DFT results

| formula | space group | system | theory | remark | result |
|---|---|---|---|---|---|
| ScTiNi2 | P4/mmm | - | DFT-LDA | - | electronic density of states near the Fermi level (within about 0.4 eV) 0.989 states/eV per atom |
| In2Al3GaTe5Se | Cm | - | rev-vdW-DF2 | - | formation energy per atom -0.4 eV per atom |
| Mg2Sc3Zr | P4/mmm | - | r²SCAN | - | lattice parameter a 3.276 Å; ρ 3.209 g/cm³; avg. NN distance r_NN 3.180 Å; Zr–neighbour distance averaged over the 12 closest atoms 3.209 Å |
| Ga3AlSb2As2 | Amm2 | - | MACE-MPA-0 (machine-learned potential) | - | longitudinal acoustic velocity (polycrystalline average) 4.298 km s⁻¹; polycrystalline transverse sound velocity 2.386 km s⁻¹; Debye temperature Θ_D from the average sound velocity 265.0 K |
| Ba2Sc2Cu2Te3Se3 | Cm | - | HSE | - | computed band-gap energy 1.0 eV |
| scheelite-type strontium molybdate(VI) | I41/a | yttrium atom occupying a molybdenum lattice site (YMo), 12.5% Y doping | HSE | - | computed largest spacing between adjacent energy levels near the Fermi level 2.587 eV; computed gap between the highest occupied and lowest unoccupied levels 1.018 eV; net spin magnetisation per cell 3 μB; maximum spin magnetic moment on a single atom 0.673 μB |
| Rb5Hg19 | I4/m | neutral mercury interstitial (Hg_i), supercell size: 24 atoms, chemical potential limit: Rb-rich | GGA-PBEsol | - | defect formation enthalpy ΔH_f 0.9 eV |
| CdSnZn2Te4 | I-4 | - | GGA-PBEsol | - | lowest Γ-point phonon frequency excluding acoustic modes (imaginary reported as negative) 25.06 cm⁻¹ |
| Ag2ZnSnS4 | I-42m | Ru substituting for Ag, 1 in 10 | DD-r2SCANH | doubtful | computed largest spacing between adjacent energy levels near the Fermi level 0.712 eV; computed gap between the highest occupied and lowest unoccupied levels 0.712 eV |
| Hf3ZrIn3 | P63/m | neutral interstitial boron atom (B_i), periodic cell with 28 atoms | r2SCAN+SOC | - | electronic density of states near the Fermi level (within about 0.4 eV) 0.633 states/eV per atom |
| SrRuPb2O6 | P21/c | - | SevenNet-l3i5 (machine-learned potential) | - | Hill shear modulus 29.36 GPa; polycrystalline Young's modulus (Hill) 77.76 GPa; ν (Hill average) 0.324; longitudinal acoustic velocity (polycrystalline average) 3.870 km s⁻¹; polycrystalline transverse sound velocity 1.974 km s⁻¹; Debye temperature Θ_D from the average sound velocity 264.6 K |
| MgHf2Ir3(101) slab | P4/mmm | 12.0 Å thick film | r²SCAN | - | surface energy σ 2.4 J m⁻² |
| Ba2TaS2Se2 | I4/mmm | (100) surface, 9.5 Å film | GGA-PBEsol | - | surface energy σ 0.5 J m⁻² |
| YRhP | I41md | - | HISS | - | electronic density of states near the Fermi level (within about 0.4 eV) 0.356 states/eV per atom |
| KInTe2(100) slab | I4/mcm | 17.1 Å thick film | r²SCAN | - | computed E_g^dir 1.590 eV |
| NiF3 (nickel(III) fluoride) | R-3 | (11-20) surface plane, 12.0 Å thick film | r²SCAN | - | maximum spin magnetic moment on a single atom 1.044 μB |
| Mg4Zr4Pd3AuIn4 | P-43m | - | PET-OMat-S (machine-learned potential) | - | mean atomic volume 20 Å^3/atom |
| MgPb2S3 | P-3m1 | - | MS1 | - | directionally averaged hole effective mass (harmonic mean) 0.248 m_0 |
| Ta2MoSe4Te2 | P3m1 | antimony atom occupying a tellurium lattice site (SbTe) (site 2 of 2), 1-in-8 replacement | rVV10 | - | substitution energy E_sub 1.0 eV |
| BaAl2Se2Te2 | Cccm | phosphorus atom occupying a selenium lattice site (PSe), 1-in-8 replacement | PBEsol+SOC | doubtful: the moment doesn't fit the electron count, so bands are partly filled on this k-mesh | net spin magnetisation per cell 0.867 μB; maximum spin magnetic moment on a single atom 0.231 μB; maximum magnitude of the site-projected orbital moment 0.006 μB |
| Zr5CSb3 | P63/mcm | neutral zirconium vacancy defect (VZr) (17-fold site), 36-atom host supercell, chemical potentials taken from the elemental phases | r²SCAN | - | defect formation enthalpy ΔH_f 2.6 eV |
| CaYSc2Se4 | P2/m | strontium atom occupying a calcium lattice site (SrCa), 1-in-4 replacement | PET-MAD-S 1.6 (machine-learned potential) | - | substitution energy E_sub 0.1 eV |
| Ta2Pt2Se5Te3 | P3m1 | - | HSE06+D3(BJ) | - | electronic density of states near the Fermi level (within about 0.4 eV) 0.325 states/eV per atom |
| SnGe5Se3Te2S | Cm | - | GGA-PBEsol | - | formation energy per atom -0.2 eV per atom |
| Rb2CaZn2S4 | C2/m | - | r²SCAN | - | electron effective mass m* 0.30 m_0 |
| Ca2Pd3Zn | R-3m | neutral Ca vacancy, 24-atom cell, from the pure elements | SevenNet-l3i5 (machine-learned potential) | - | defect formation enthalpy ΔH_f 1.4 eV |
| lithium niobate-type magnesium titanium trioxide | - | - | rigid-ion Morse (force field) | - | Hill shear modulus 103.7 GPa; polycrystalline Young's modulus (Hill) 264.3 GPa; single-crystal elastic constant C11 344.7 GPa; single-crystal elastic constant C12 127.0 GPa; single-crystal elastic constant C13 119.3 GPa; single-crystal elastic constant C33 333.1 GPa |
| Ga2Al2AsSb3 | Pm | - | HSE | - | computed largest spacing between adjacent energy levels near the Fermi level 1.075 eV; computed gap between the highest occupied and lowest unoccupied levels 1.075 eV |
| Ga2BAs3(100) slab | I-4m2 | 9.4 Å thick film | GGA-PBEsol | - | surface energy σ 0.7 J m⁻² |
| TiNi2Al5(100) slab | I4/mmm | 5.9 Å thick film | GGA-PBEsol | - | vacuum work function 4.5 eV |
| Ta3WSe8 | - | neutral tantalum vacancy defect (VTa) (site 1 of 3) in a sheet, periodic cell with 36 atoms | MS-PBEl | - | electronic density of states near the Fermi level (within about 0.4 eV) 0.478 states/eV per atom |
| Na2Li2NpO5(010) slab | Cm | 9.0 Å thick film | GGA-PBEsol | - | computed band-gap energy 0.5 eV |